compound	symmetry	system	theory	result
WMoS₂Se₂	P6̄m2, No. 187	external pressure of 6 GPa	PBE+D3(BJ)	volume change -7.789 %
LaAg	Pm3̄m, No. 221	-	LDA	DOS near EF (about ±0.2 eV) 1.040 states/eV per atom; Fermi-surface average of vF 4.871 10⁵ m/s
WC-type molybdenum mononitride	-	-	PBEsol	DOS near EF (about ±0.2 eV) 0.527 states/eV per atom; Fermi-surface average of vF 6.449 10⁵ m/s
BaFe2HfO6	R32	-	PBEsol	volume 11 Å3/atom
NiTa₂	Fm3̄m, No. 225	-	SevenNet-l3i5 (machine-learned potential)	formation energy 0.2 eV atom⁻¹
lead(II) selenide	-	2D slab, +2.4% in-plane biaxial strain	r2SCAN	electron effective mass m* 0.15 mₑ
WMoSe4	P-6m2	-	PBE+D3(BJ)	mh* (harmonic average over directions) 0.881 mₑ
WMoTa₂S₈	P3m1, No. 156	external pressure of 1 GPa	PBE+D3(BJ)	volume 18 Å3/atom